DFT results

Compound  System  Theory  Remark  On-site force constant of Cr (softest direction) [eV/Å²]  On-site force constant of Cr (intermediate direction) [eV/Å²]  On-site force constant of Cr (stiffest direction) [eV/Å²]
rutile SnO₂  Cr atom occupying a Sn lattice site (Cr_{Sn}), neutral, 2 unpaired electrons  PBEsol  sensitive to a small gap between the defect's levels  16.2  18.9  25.9
AlN  Cr atom occupying an Al lattice site (Cr_{Al}), neutral, 3 unpaired electrons  r2SCAN  -  17.1  17.8  22.1